Simulation summary

| crystal | symmetry | functional | density of states within about 0.4 eV of the Fermi energy [states/eV per atom] |
|---|---|---|---|
| triclinic Pd-Cu compound Pd2Cu13 | No. 2 | r2SCAN+SOC | 0.310 |